* Be2HgSeTe3Zn (Pmm2): HSE06 hybrid DFT calculated energy band gap 1.76 eV
* BiCsKLaSe4 (P2/m): SevenNet-0 (machine-learned potential) incompressibility 28 GPa
* NbNiAl2 intermetallic (P4/mmm), (110) slab, 6.0 Å thick film: BLYP (remark: doubtful: it includes the strain energy of another functional's geometry) E_surf 1.20 J m-2
* tetragonal YOCl (P4/nmm), (100) surface, 7.7 Å film: optB88-vdW VBM depth below vacuum 6.79 eV
* Ga3AlN2As2 (Cm): HSE06 hybrid DFT calculated energy band gap 0.00 eV
* calcium tin oxide (CaSnO3) (R-3), Ag replacing Sn (AgSn), substituted fraction x = 1/6: TM net μ_spin per cell 1 μ_B, highest spin magnetic moment among all atomic sites 0.263 μ_B
* epsilon-FeSi-type NiSi, Ge replacing Si (GeSi), substituted fraction x = 1/16: optB88-vdW density of electronic states g(E) within roughly 0.4 eV on either side of the Fermi level 0.363 states/eV per atom
* fluorite CaF2, Nb replacing Ca (NbCa), 7.69% Nb doping: HSE06 hybrid DFT calculated maximum gap around the Fermi energy 6.730 eV [experiment: undoped CaF2 (Fm-3m): band gap = 12.0 eV (approximate value)]